compound; functional; interfacial dipole energy [eV]
SrZrN2 (10-14) on a CaO (100) substrate; r2SCAN+rVV10; 0.32
Pm-3m RuAl(110) on P3121 GeO2(10-11); r2SCAN+rVV10; -0.17